Computed values

HSE06 ΔSCF on r²SCAN+rVV10 geometries predicts that a surface Hf atom (bonded to 6 O; 1.7 Å below the adsorbate-free surface's top heavy atom) beside reacted Hf(NMe2)4 (turned into C8H25HfN4 (with H from the slab, on N and O)) on aminated m-HfO$_2$(001) surface with bridging NH$_2$ and bridging OH coverages of 3.8 and 3.8 nm⁻², respectively (at a coverage of 0.95/nm²) (remark: its lab check passed, but had no case like this; the surface is metastable, as it has a lower form; its calibration, in a metal, may not carry over; other products may be lower; less sure for a transition metal in a compound) has a core-level Hf 4f7/2 binding energy (from the vacuum level of the adsorbate-free surface, calibrated to one measured line) of 20.34 eV.